Computed values

With HSE06, we obtain for FeGdO3 [Pnma, No. 62] an electronic dielectric constant of 5.12, an index of refraction (n) of 2.26, a n_max − n_min of 0.041, a R (below E_g) of 0.150 and an electronic dipole polarizability of 7.97 Å³ per formula unit.
With r2SCAN, we obtain for GaPt2Hf2Sb [I-42d, No. 122] an electronic dielectric constant of 15.4, an ionic dielectric constant of 3.93, an index of refraction (n) of 3.92, a n_max − n_min of 0.010, a R (below E_g) of 0.352 and an electronic dipole polarizability of 24.2 Å³ per formula unit.
Calculations on RbMgCl3 [P63/mmc] with r2SCAN and r2SCAN+rVV10 yield an electronic dielectric constant of 2.66, an ionic dielectric constant of 4.99, an index of refraction (n) of 1.63, a n_max − n_min of 0.007, a R (below E_g) of 0.057 and an electronic dipole polarizability of 10.7 Å³ per formula unit.
Calculations on Nb2MnCa2O8 [C2/c, No. 15] with r2SCAN+U and HSE06 yield an electronic dielectric constant of 4.10, an ionic dielectric constant of 14.2, an index of refraction (n) of 2.03, a n_max − n_min of 0.108, a R (below E_g) of 0.115 and an electronic dipole polarizability of 19.8 Å³ per formula unit.
With HSE06, we obtain for (NH4)2NaAlF6 [Fm-3m] an electronic dielectric constant of 1.98, an index of refraction (n) of 1.41, a n_max − n_min of 0.000, a R (below E_g) of 0.029 and an electronic dipole polarizability of 8.60 Å³ per formula unit.
Calculations on Ti2MnAg2S6 [P-31m, No. 162] with HSE06 yield an electronic dielectric constant of 11.1, an index of refraction (n) of 3.33, a n_max − n_min of 0.479, a R (below E_g) of 0.289 and an electronic dipole polarizability of 38.7 Å³ per formula unit.
Calculations on Li2B6O9F2 [Cc, No. 9] with r2SCAN yield an electronic dielectric constant of 2.26, an ionic dielectric constant of 2.46, an index of refraction (n) of 1.50, a n_max − n_min of 0.061, a R (below E_g) of 0.041 and an electronic dipole polarizability of 13.8 Å³ per formula unit.
Calculations on SnZnP2O7 [P-1, No. 2] with HSE06 yield an electronic dielectric constant of 2.93, an index of refraction (n) of 1.71, a n_max − n_min of 0.055, a R (below E_g) of 0.069 and an electronic dipole polarizability of 14.4 Å³ per formula unit.
When NdPO4 (monazite, P21/c) is measured, the refractive index is 1.793 (at 589 nm, least principal value, natural mineral). Calculations on NdPO4 [P6_222, No. 180] with r2SCAN yield an electronic dielectric constant of 2.77, an ionic dielectric constant of 4.95, an index of refraction (n) of 1.66, a n_max − n_min of 0.101, a R (below E_g) of 0.062 and an electronic dipole polarizability of 8.27 Å³ per formula unit.
With HSE06, we obtain for NaLa(SO4)2 [P-1] an electronic dielectric constant of 2.71, an index of refraction (n) of 1.65, a n_max − n_min of 0.068, a R (below E_g) of 0.060 and an electronic dipole polarizability of 13.1 Å³ per formula unit.
Calculations on In2Mn3F8 [C2/m, No. 12] with r2SCAN+U+rVV10 and HSE06 yield an electronic dielectric constant of 2.77, an ionic dielectric constant of 4.90, an index of refraction (n) of 1.66, a n_max − n_min of 0.079, a R (below E_g) of 0.062 and an electronic dipole polarizability of 20.5 Å³ per formula unit.
With HSE06, we obtain for MgCo2O4 [Fd-3m] an electronic dielectric constant of 4.78, an index of refraction (n) of 2.19, a n_max − n_min of 0.000, a R (below E_g) of 0.139 and an electronic dipole polarizability of 8.80 Å³ per formula unit.
With r2SCAN and HSE06, we obtain for Cu2O(SeO3) [P21/c] an electronic dielectric constant of 3.90, an ionic dielectric constant of 2.78, an index of refraction (n) of 1.97, a n_max − n_min of 0.059, a R (below E_g) of 0.107 and an electronic dipole polarizability of 10.3 Å³ per formula unit.
Calculations on VMgO2 [R-3m, No. 166] with HSE06 yield an electronic dielectric constant of 4.11, an index of refraction (n) of 2.03, a n_max − n_min of 0.162, a R (below E_g) of 0.115 and an electronic dipole polarizability of 4.69 Å³ per formula unit.
With HSE06, we obtain for BS2 [P21/c] an electronic dielectric constant of 4.10, an index of refraction (n) of 2.03, a n_max − n_min of 0.661, a R (below E_g) of 0.115 and an electronic dipole polarizability of 7.41 Å³ per formula unit.
Calculations on (NH4)2SrFe(CN)6 [P21/c] with HSE06 yield an electronic dielectric constant of 2.62, an index of refraction (n) of 1.62, a n_max − n_min of 0.011, a R (below E_g) of 0.056 and an electronic dipole polarizability of 24.7 Å³ per formula unit.
Calculations on ZnMnGeO4 [Pnma] with r2SCAN+U and PBEsol+U yield an electronic dielectric constant of 4.06, an ionic dielectric constant of 6.74, an index of refraction (n) of 2.01, a n_max − n_min of 0.099, a R (below E_g) of 0.113 and an electronic dipole polarizability of 9.91 Å³ per formula unit.
With r2SCAN, we obtain for Sr2Li3C6O6N6F [P6_3/m, No. 176] an electronic dielectric constant of 3.02, an ionic dielectric constant of 5.42, an index of refraction (n) of 1.74, a n_max − n_min of 0.255, a R (below E_g) of 0.073 and an electronic dipole polarizability of 23.7 Å³ per formula unit.
With r2SCAN, we obtain for CuYCaTe2S [Cmcm, No. 63] an electronic dielectric constant of 8.56, an ionic dielectric constant of 9.40, an index of refraction (n) of 2.93, a n_max − n_min of 0.090, a R (below E_g) of 0.241 and an electronic dipole polarizability of 25.9 Å³ per formula unit.
With HSE06, we obtain for ScCuSrSe2S [Cmcm, No. 63] an electronic dielectric constant of 6.87, an index of refraction (n) of 2.62, a n_max − n_min of 0.180, a R (below E_g) of 0.200 and an electronic dipole polarizability of 20.5 Å³ per formula unit.
With HSE06, we obtain for V2LuK3O8 [P-3m1, No. 164] an electronic dielectric constant of 3.08, an index of refraction (n) of 1.75, a n_max − n_min of 0.005, a R (below E_g) of 0.075 and an electronic dipole polarizability of 21.8 Å³ per formula unit.
Calculations on CuSrF5 [C2/c, No. 15] with HSE06 yield an electronic dielectric constant of 2.60, an index of refraction (n) of 1.61, a n_max − n_min of 0.111, a R (below E_g) of 0.055 and an electronic dipole polarizability of 8.88 Å³ per formula unit.
With HSE06, we obtain for monoclinic MnCuO2 an electronic dielectric constant of 5.80, an index of refraction (n) of 2.41, a n_max − n_min of 0.505, a R (below E_g) of 0.171 and an electronic dipole polarizability of 6.80 Å³ per formula unit.
With r2SCAN, we obtain for CaKP3O9 [P-6c2, No. 188] an electronic dielectric constant of 2.30, an ionic dielectric constant of 2.75, an index of refraction (n) of 1.52, a n_max − n_min of 0.000, a R (below E_g) of 0.042 and an electronic dipole polarizability of 15.1 Å³ per formula unit.
With r2SCAN and HSE06, we obtain for lenaite (FeAgS2) an electronic dielectric constant of 8.09, an ionic dielectric constant of 3.21, an index of refraction (n) of 2.84, a n_max − n_min of 0.026, a R (below E_g) of 0.230 and an electronic dipole polarizability of 13.9 Å³ per formula unit.
With r2SCAN, we obtain for TiBaF6 [R-3m, No. 166] (remark: has imaginary modes) an electronic dielectric constant of 2.53, an index of refraction (n) of 1.59, a n_max − n_min of 0.042, a R (below E_g) of 0.052, an electronic dipole polarizability of 9.22 Å³ per formula unit and a highest polar longitudinal optical phonon frequency of 686 cm⁻¹.
With HSE06, we obtain for Bi2Ba2O2Te3 [C2/m, No. 12] an electronic dielectric constant of 10.2, an index of refraction (n) of 3.19, a n_max − n_min of 1.415, a R (below E_g) of 0.273 and an electronic dipole polarizability of 48.5 Å³ per formula unit.
With HSE06, we obtain for Cu2YO4 [I4_1/a, No. 88] an electronic dielectric constant of 5.83, an index of refraction (n) of 2.41, a n_max − n_min of 0.345, a R (below E_g) of 0.172 and an electronic dipole polarizability of 11.2 Å³ per formula unit.
Calculations on Cd2Hg2MgSe5 [I-4m2, No. 119] with r2SCAN and r2SCAN+rVV10 yield an electronic dielectric constant of 7.87, an ionic dielectric constant of 5.82, an index of refraction (n) of 2.81, a n_max − n_min of 0.160, a R (below E_g) of 0.225 and an electronic dipole polarizability of 46.8 Å³ per formula unit.
With r2SCAN and r2SCAN+rVV10, we obtain for ScYLa2Se6 [P2_1/c, No. 14] an electronic dielectric constant of 7.71, an ionic dielectric constant of 12.5, an index of refraction (n) of 2.78, a n_max − n_min of 0.091, a R (below E_g) of 0.221 and an electronic dipole polarizability of 44.2 Å³ per formula unit.
Calculations on Sn2CaGeTe4 [P2/m, No. 10] with r2SCAN and r2SCAN+rVV10 (remark: has imaginary modes) yield an electronic dielectric constant of 26.7, an index of refraction (n) of 5.16, a n_max − n_min of 0.280, a R (below E_g) of 0.456, an electronic dipole polarizability of 52.5 Å³ per formula unit and a highest polar longitudinal optical phonon frequency of 199 cm⁻¹.
With HSE06, we obtain for RbSmC2O6 [C2/c, No. 15] an electronic dielectric constant of 2.62, an index of refraction (n) of 1.62, a n_max − n_min of 0.104, a R (below E_g) of 0.056 and an electronic dipole polarizability of 11.8 Å³ per formula unit.